MgCd2Se3 (I-4m2) by DFT-PBE => enthalpy of formation -0.83 eV atom⁻¹
LaBiAl2O6 (I-42m), +0.75% uniaxial strain along [100] by DFT-r2SCAN => electron effective mass 0.31 m0
TaMnP (P4/nmm) by DFT-PBEsol => net spin moment 0.51 Bohr magnetons per atom
HgZnS2 (P3m1), +1.5% uniaxial strain along [11-20] by DFT-PBEsol => mean transverse strain ε_trans -0.496 %